* PdCrSe4 (P2/m), spins ferromagnetic: rev-vdW-DF2 electronic DOS in a window of about ±0.4 eV centered on the Fermi energy 0.477 states/eV per atom, spin polarisation in the vicinity of the Fermi level 33.55 %, largest atomic spin magnetic moment 2.603 μ_B
* PdCuZn4 (C2/m): DFT-HSE06 volume 14.0 Å³ per atom